DFT results

When Bi2MgO6 [P-31m] is calculated with a fit to the RPA's screening (on r²SCAN's bands), the inverse screening radius is 1.36 Å⁻¹.